compound  symmetry  case  functional  volume per atom [Å³/atom]
PbS2  Pnnm, no. 58  -  sX-LDA  27.0
FeAu2Cu  P4/mmm, no. 123  -  TM  14.4
PdPt2Sb2  R-3m, no. 166  under uniaxial strain of -1% in the [1-100] direction  r2SCAN  19.9
Ca2RuNiGe2  P-4m2, no. 115  -  r2SCAN  19.6